DFT results

Q: What does r2SCAN give for RbVCl3 in P63/mmc (remark: not the ground state; without LO-TO splitting)?
A: The highest optical phonon frequency at Γ is 335 1/cm.

Q: What does PBEsol give for orthorhombic Sr2Bi2O7 in #74 (-1% biaxial strain in the (010) plane) (remark: without LO-TO splitting)?
A: The highest optical phonon frequency at Γ is 670 1/cm.